Computed values

Formula & Symmetry & Theory & Result \\
\hline
Sc-Cu compound Sc$_{6}$Cu$_{5}$ & Immm & r²SCAN & minimum scandium–copper bond distance d$_{min}$ 2.71 Å \\
NaBiH$_{2}$F$_{8}$ & P$\bar{1}$ & r²SCAN+rVV10 & minimum hydrogen–fluorine bond distance d$_{min}$ 0.95 Å; minimum bismuth–fluorine bond distance d$_{min}$ 1.98 Å; minimum sodium–fluorine bond distance d$_{min}$ 2.27 Å \\
Eu-Ni-Ga compound Eu$_{3}$Ni$_{4}$Ga$_{4}$ & I$\bar{4}$3m & r²SCAN & minimum nickel–gallium bond distance d$_{min}$ 2.35 Å; minimum europium–gallium bond distance d$_{min}$ 3.05 Å \\
hafnium zirconium phosphide (HfZr$_{3}$P$_{4}$) & Pm$\bar{3}$m & r²SCAN & minimum hafnium–phosphorus bond distance d$_{min}$ 2.64 Å; minimum zirconium–phosphorus bond distance d$_{min}$ 2.64 Å \\
PbO & Fmm2 & r²SCAN+rVV10 & minimum lead–oxygen bond distance d$_{min}$ 2.22 Å \\
Hf-Pd-Zn compound HfPd$_{2}$Zn & I4/mmm & r²SCAN & minimum hafnium–palladium bond distance d$_{min}$ 2.79 Å; minimum palladium–zinc bond distance d$_{min}$ 2.79 Å \\
Ta-Nb-Pd compound TaNbPd & P4/nmm & r²SCAN & minimum tantalum–palladium bond distance d$_{min}$ 2.71 Å; NN Nb–Nb separation 2.81 Å \\
C$_{14}$H$_{4}$N$_{4}$F$_{6}$ & P$\bar{1}$ & r²SCAN+rVV10 & minimum carbon–hydrogen bond distance d$_{min}$ 1.08 Å; minimum carbon–fluorine bond distance d$_{min}$ 1.33 Å; minimum carbon–nitrogen bond distance d$_{min}$ 1.33 Å; NN C–C separation 1.36 Å \\
Cu2As2O7 & C2/m & r²SCAN & minimum arsenic–oxygen bond distance d$_{min}$ 1.70 Å; minimum copper–oxygen bond distance d$_{min}$ 1.95 Å \\
C$_{26}$H$_{16}$N$_{2}$S$_{2}$ & P$\bar{1}$ & r²SCAN+rVV10 & minimum carbon–hydrogen bond distance d$_{min}$ 1.08 Å; minimum carbon–nitrogen bond distance d$_{min}$ 1.31 Å; NN C–C separation 1.37 Å; minimum carbon–sulfur bond distance d$_{min}$ 1.73 Å \\
Y-Au-Al compound YAu$_{2}$Al$_{3}$ & P6/mmm & r²SCAN & minimum gold–aluminum bond distance d$_{min}$ 2.66 Å; minimum yttrium–gold bond distance d$_{min}$ 3.17 Å \\
Ti-Ta-Pt compound TiTa$_{5}$Pt$_{2}$ & P$\bar{4}$m2 & r²SCAN & minimum titanium–tantalum bond distance d$_{min}$ 2.55 Å; NN Ta–Ta separation 2.58 Å; minimum tantalum–platinum bond distance d$_{min}$ 2.83 Å \\
Cs-Cu-Bi compound Cs$_{5}$CuBi$_{2}$ & R$\bar{3}$m & r²SCAN+rVV10 & minimum copper–bismuth bond distance d$_{min}$ 2.55 Å; minimum cesium–copper bond distance d$_{min}$ 3.80 Å; minimum cesium–bismuth bond distance d$_{min}$ 3.85 Å; NN Cs–Cs separation 3.99 Å \\
UReB4 & Pbam & r²SCAN & NN B–B separation 1.73 Å; minimum rhenium–boron bond distance d$_{min}$ 2.29 Å; minimum uranium–boron bond distance d$_{min}$ 2.66 Å \\
Sc-Cr-Fe compound ScCrFe & C2/m & r²SCAN & NN Cr–Cr separation 2.48 Å; minimum chromium–iron bond distance d$_{min}$ 2.52 Å; minimum scandium–iron bond distance d$_{min}$ 2.89 Å \\
Sc-Rh-Zn compound ScRhZn$_{11}$ & C2/m & r²SCAN & NN Zn–Zn separation 2.52 Å; minimum rhodium–zinc bond distance d$_{min}$ 2.53 Å; minimum scandium–zinc bond distance d$_{min}$ 3.04 Å \\